r2SCAN meta-GGA gives double perovskite Ba2MnMoO6 a D_calc of 6.32 g cm⁻³, an E_compound − E_competing phases of -17 meV per atom and a cohesive energy per atom of 5.68 eV per atom.
r²SCAN+rVV10 gives monoclinic HfZr4N4 [C2/m] a D_calc of 8.35 g cm⁻³, an E_compound − E_competing phases of 28 meV per atom, a cohesive energy per atom of 7.35 eV per atom and a D(E_F) of 0.40 per eV per atom.
r2SCAN meta-GGA predicts that tetragonal MgTa3Os4 [I4/mmm] has a D_calc of 17.71 g cm⁻³, an E_compound − E_competing phases of -14 meV per atom, a cohesive energy per atom of 7.66 eV per atom and a D(E_F) of 0.35 per eV per atom.
r²SCAN+rVV10 predicts that orthorhombic Sr2La2O5 [Cmcm] has a D_calc of 5.69 g cm⁻³, an E_compound − E_competing phases of 64 meV per atom and a cohesive energy per atom of 6.32 eV per atom.
r²SCAN+rVV10 predicts that rhombohedral CdZn4S5 [R3m] has a D_calc of 4.35 g cm⁻³, an E_compound − E_competing phases of 21 meV per atom and a cohesive energy per atom of 3.26 eV per atom.
r2SCAN meta-GGA gives Ti6O [P-31m] (no spin) a D_calc of 4.72 g cm⁻³, a cohesive energy per atom of 5.30 eV per atom and a D(E_F) of 0.624 per eV per atom.
r2SCAN meta-GGA predicts that velikite (Cu2HgSnS4) has a D_calc of 5.59 g cm⁻³, an E_compound − E_competing phases of 6 meV per atom and a cohesive energy per atom of 3.30 eV per atom. In experiments on it, the density is 5.56 g/cm³ (tetragonal, directly measured, not X-ray).
r²SCAN+rVV10 gives tetragonal AuInI4 [I-4] a D_calc of 5.83 g cm⁻³, an E_compound − E_competing phases of 55 meV per atom and a cohesive energy per atom of 2.41 eV per atom.